DFT results

Compound	System	Theory	Remark	Result
reaction Ru(CH3)Cp(CO)2* → Ru(CH3)(CO)2* + (Cp)* on Ru(0001) precovered with 7.5 CO per nm²	simulation cell of 1.59 nm² in the surface plane	optB88-vdW//rev-vdW-DF2	the same calculation in rev-vdW-DF2 missed its lab check on clean surfaces' barriers; the barrier may be too high, as the path starts above the reactants' lowest state; the path may rise further; only an estimate, as no saddle converged	transition-state energy relative to the adsorbed reactant 1.29 eV; apparent activation energy relative to the gas-phase reactant -0.93 eV
elementary step Al(CH3)3* → Al(CH3)2* + CH3* over Mo(321) in the presence of 3.6 preadsorbed N(CH3)2 species per nm²	simulation cell of 1.11 nm² in the surface plane	optB88-vdW//rev-vdW-DF2	the same calculation in rev-vdW-DF2 missed its lab check on clean surfaces' barriers; the layer rearranges into a higher form than its reference, and a lower one may exist; an adsorbed state may be short-lived; it may split as it lands	transition-state energy relative to the adsorbed reactant 0.05 eV